DFT results

Formula, System, Functional, Remark, "Highest occupied level relative to that of the polar Pca2_1 film, aligned at the anions [eV]", "E_CBM − E_CBM(polar Pca21 film), aligned at the anions [eV]"
antipolar orthorhombic (Pbca) HfO2 with Y on 6.25% of the cation sites and compensating vacancies on 1.56% of the O sites, "clamped to the polar phase's (001) plane at -1% biaxial strain, in its own lowest orientation, one quasi-random Hf30Y2O63 cell", HSE06 on r2SCAN+rVV10 geometries, not checked against measurements, -0.14, 0.45
polar orthorhombic (Pca21) HfO2 with La on 6.25% of the cation sites and compensating vacancies on 1.56% of the O sites, "clamped to the polar phase's (001) plane at +3% biaxial strain, in its own lowest orientation, one quasi-random Hf30La2O63 cell", HSE06 on r2SCAN+rVV10 geometries, not checked against measurements, -0.02, 0.10